crystal, space group, method, remark, enthalpy of mixing ΔH_mix from the Fmmm end members Cs₂As₃ and Cs₂P₃ [meV atom⁻¹]
monoclinic AsCs₂P₂, "C2/m, no. 12", PBEsol+D3(BJ), doubtful: the cell and its end members may not have kept one structure, 21.45